Computed values

| Formula | Space group | Case | Functional | Remark | Result |
|---|---|---|---|---|---|
| monoclinic zirconia | - | Rh_Zr, ground-state structure at each charge state q | HSE | not checked against measurements | lowest eigenvalue of the elastic dipole tensor in charge state -3, with the Fermi level at the VBM (positive for lattice expansion) -3.8 eV; intermediate principal value of the elastic dipole tensor (positive = expansive) for charge state -3, Fermi level at the VBM 11.9 eV; largest principal value of the elastic dipole tensor in charge state -3 with the Fermi level at the VBM (positive for lattice expansion) 17.1 eV |
| the gas-phase dissociative ionization e⁻ + Ga(OSiH3) → Ga + SiH3O⁺ (rearranged) + 2 e⁻ | - | - | CCSD(T)//ωB97X-D3(BJ) | not checked against measurements | thermodynamic threshold (T = 0 K) 11.26 eV |
| the gas-phase silylation MoO2Cl2 + SiH2Cl2 → MoO2(SiHCl2)Cl + HCl | - | - | ωB97X-D3(BJ) | a species has a lower, rearranged form | Mo-Si distance (new bond, first product) 2.54 Å; first-product Mayer bond order for the newly created Mo–Si bond 0.89; charge on Mo in the first product from Hirshfeld population analysis 0.77 e |
| the gas-phase dissociative electron attachment e⁻ + TiCl(OMe)2 → TiCl(OMe) + OCH3⁻ | - | - | ωB97M-V//ωB97X-D3(BJ) | not checked against measurements | thermodynamic threshold (T = 0 K) 3.04 eV |
| the reaction Al(C2H5)2F* → Al(C2H5)F* + C2H5* on Al-terminated Al3Ta(110) | - | - | optB88-vdW//rev-vdW-DF2 | the same calculation in rev-vdW-DF2 missed its lab check; the top lies below the separated reactants or products | activation barrier relative to the adsorbed reactant 0.05 eV; apparent activation energy relative to the gas-phase reactant -1.70 eV |
| bixbyite indium oxide | Ia-3 | Mg_In, charge +1, spin 1, on the In site with 6 O at a mean 2.19 Å, about C1 symmetry, nucleus: O with 1 Mg at 2.08 Å and 3 In at 2.19 to 2.32 Å, 3.39 Å from the atom with the most spin | HSE | a lower, rearranged state exists | p contribution to the site's PAW-sphere spin magnetisation 0.201 electrons |
| aqueous cleavage of the B-N bond of B(NH2)(OH)-NHB(NH2)2 (a cluster model of boron nitride) by OH⁻ | - | associative attack at 1 molar etchant, with 3 more water molecules included explicitly | PBE0-D3(BJ)/SMD//B3LYP-D4 | this method missed its lab check | ΔG(separated reactants → product complex) at 25 °C -10.9 kJ mol⁻¹ |
| the reaction SiBrCl* → SiCl* + Br* on Si-terminated tetragonal MoSi2(112) | - | - | RPBE//rev-vdW-DF2 | not checked against measurements; the surface itself rearranges | surface reaction energy ΔE, each adsorbate in its own cell -0.40 eV |
| Au | Fm-3m | Mo on Au's site at the intrinsic stacking fault on (111) | PBEsol on r2SCAN geometries | not checked against measurements; this method finds another magnetic state | segregation energy at the site closest to the fault plane (negative = bound) 0.116 eV; minimum segregation energy among sites near the fault, negative if attractive 0.008 eV |
| dissociative attachment process e + NbFCl → Cl + NbF⁻ in the gas phase | - | - | B2GP-PLYP-D3(BJ)//ωB97X-D3(BJ) | not checked against measurements; a ground state's spin is unsure | thermodynamic threshold (T = 0 K) 4.34 eV |
| rhombohedral lanthanum aluminate | R-3c | B_i, at the energy minimum of the migration path | HSE | rough, as the host's stress is far from linear; a rival form or path lies close; depends on the cell's size; not checked against measurements | relaxation volume at charge +3, Fermi level at the top of the valence band 15.8 Å3; relaxation volume of the defect with charge +3, electron chemical potential at the CBM 11.4 Å3 |
| amorphous Si3N4 with 4.3 NH2 and 4.3 NH per nm² | - | inhibitor layer of butylamine (bound by BuNH2 → C4H11N*), 1.16 nm² cell, 0.9 molecules per nm² | r2SCAN+rVV10 | one patch of a glass that a learned potential made; sensitive to the site; the slab has a lower form | van der Waals surface coverage 0.25; widest opening diameter 8.0 Å; mean top-atom height of the adsorbed molecules above the surface 4.2 Å |
| reaction Ru(acac)3(g) + 15 SiHCl3(g) → RuSi(s) + 15/2 SiCl4(g) + 13/2 SiCl2(g) + 15/2 C2H2(g) + 7/2 H2(g) + 2 HCl(g) + 6 H2O(g) | - | acac: acetylacetonate | optB88-vdW//rev-vdW-DF2 | this method missed its lab check, putting depositions too far uphill | reaction energy from total electronic energies 27.03 eV; thermodynamic driving force as ΔG of reaction at 200 °C, each gas at 1 bar 13.86 eV; thermodynamic driving force as ΔG of reaction at 300 °C, each gas at 1 bar 11.34 eV; thermodynamic driving force as ΔG of reaction at 400 °C, each gas at 1 bar 8.83 eV |
| gaseous WH2Cl2⁻ | - | quartet, anion of: dichlorodihydridotungsten | ωB97X-D3(BJ) | - | Hirshfeld charge q(W) 0.10 e; Hirshfeld charge q(H) per atom -0.16 e; Hirshfeld charge q(Cl) per atom -0.39 e; W Hirshfeld spin population 2.61; spin population (Hirshfeld) of each hydrogen atom 0.04; spin population (Hirshfeld) of each chlorine atom 0.15 |
| zinc-blende GaP | F-43m | O on P's site | HSE | this method missed its lab check | highest stable defect charge state 1 e; lowest stable charge state -1 e |
| WO3(001) (monoclinic, clean surface) | - | ordered monolayer of the phosphonic acid C12H24F3O3P (R-PO(OH)2 → RPO3H* + H*, R = 12,12,12-trifluorododecyl, H* on a surface anion), molecules packed at 1.84 per nm², 1 to a cell | r2SCAN+rVV10 on rev-vdW-DF2 geometries | this kind of calculation missed its lab check; such changes were mostly too negative; protons moved, so the layer isn't quite the equation's product | coating-induced vacuum level shift without band bending -0.97 eV |
| bare molybdenum(110) | - | reaction Mo(CO)6 → Mo(CO)5* + CO* at a full inhibitor layer of bis(dimethylamino)dimethylsilane (bound by SiMe2(NMe2)2 → SiC6H17N2* + ½ H2; 2.0 per nm²), A = 1.54 nm² per cell | optB88-vdW//r2SCAN+rVV10 | not checked against measurements; from a constrained structure, not a true saddle; the inhibitors move aside, over an unknown barrier; the top may be a constrained point on the way into the layer | transition-state energy relative to the separated reactants 0.22 eV; change in transition-state energy due to the inhibitor (inhibited − uninhibited, most favorable site on each) 4.54 eV |
| clean (0001) surface of ruthenium | - | N atom (bonded to 2 C and Si, and to Ru of the surface; one of 3 alike) of intact adsorbed SiH(NMe2)3, adsorption density 0.99 nm⁻² | r2SCAN ΔSCF on r2SCAN+rVV10 geometries | not checked against measurements; at best metastable, as a reacted form is lower | N 1s XPS chemical shift vs. gas-phase SiH[N(CH3)2]3 (N bonded to 2 C and Si) after adding the surface's pre-adsorption work function 0.98 eV; initial-state part of the N 1s shift (relative to N bonded to 2 C and Si in gaseous SiH(NMe2)3, after adding the adsorbate-free surface's work function) 3.58 eV; final-state (screening) part of the N 1s shift (relative to N bonded to 2 C and Si in gaseous SiH(NMe2)3, after adding the adsorbate-free surface's work function) -2.60 eV |
| GaN | P63mc | wurtzite structure, in tension along [2-1-10], other stresses relaxed | GGA-PBEsol | - | σ_true at 15% tensile strain 30.6 GPa; σ_true at 17.5% tensile strain 33.2 GPa; σ_true at 20% tensile strain 35.1 GPa; σ_true at 22.5% tensile strain 36.4 GPa; σ_true at 25% tensile strain 36.6 GPa; σ_true at 25.7% tensile strain 36.5 GPa |
| amorphous In-Ga-Zn oxide (In:Ga:Zn = 1:3:2) | - | Ga atom (neighbours O at 1.82, 1.85, 1.94 and 1.94 Å; nearest metal Zn at 2.94 Å; 7.2 Å from the defect) at an O vacancy (charge +1; the missing O was bonded to 2 Ga and 1 Zn; nearest metals Zn at 2.0 Å, Ga at 2.3 Å, Ga at 2.4 Å, Ga at 3.0 Å and In at 3.4 Å) | LAK on r2SCAN geometries | not checked against measurements; a learned potential made the glass; the isotropic part lacks core polarization; this form is never the stable one in HSE06 | A_iso(⁶⁹Ga) 41.7 MHz; smallest-magnitude principal component of the ⁶⁹Ga HFC tensor 39.9 MHz; ⁶⁹Ga hyperfine principal value (intermediate in magnitude) 40.0 MHz; principal ⁶⁹Ga HFCC (largest in magnitude) 45.2 MHz |
| clean (111) surface of rhodium | - | C atom (bonded to H and 2 C, and to Rh of the surface; one of 4 alike) of intact adsorbed benzotriazole, adsorption density 1.01 nm⁻² | PBEsol ΔSCF on r2SCAN+rVV10 geometries | not checked against measurements | core-level C 1s binding-energy shift (relative to C bonded to H and 2 C in gaseous benzotriazole, 1.38 and 1.39 Å from its heavy neighbours, after adding the adsorbate-free surface's work function) -1.10 eV |
| Cl/Si(001)-(2×1) with ε∥ = −1.5% | - | reaction GeH4(g) + Cl* → H* + GeH3Cl(g) (exchange with a surface group; the two bonds swap partners) at a surface Si atom, A = 2.29 nm² per surface cell | transition-state theory on r2SCAN+rVV10 | not checked against measurements | log10 of the reaction rate per free site in s⁻¹ from the gas at 1 Torr and 400 °C -9.2; log10 of the reaction rate per free site in s⁻¹ from the gas at 1 Torr and 600 °C -6.3; log10 of the reaction rate per free site in s⁻¹ from the gas at 1 Torr and 800 °C -4.5; log10 of the reaction rate per free site in s⁻¹ from the gas at 1 Torr and 1000 °C -3.2 |
| SiOCH model surface of methylated a-SiO2 (2.8 Si-CH3/nm², 1.4 OH/nm²) | - | reaction O-H* + Ti(NMe2)4 → O-Ti(NMe2)3* + HNMe2 (Ti(NMe2)4 = tetrakis(dimethylamido)titanium), 1.45 nm² surface unit cell, gas-phase pressure of 10 Pa | transition-state theory on rev-vdW-DF2//r2SCAN+rVV10 | this method missed its lab check on sticking probabilities; an upper limit; no saddle was found; one patch of a glass that a learned potential made; the slab may have a lower form | log10 γ (γ = reaction probability per collision) at 250 °C 0.0 |
| SiH2N(CH3)2 + CH4 abstraction channel of the gas-phase SiH3N(CH3)2 + CH3 reaction | - | - | CCSD(T)//ωB97X-D3(BJ) | the same calculation in ωB97M-V missed its lab check on activation energies | activation enthalpy ΔH‡ at 298 K for the doublet pathway from isolated reactants 34.8 kJ mol⁻¹ |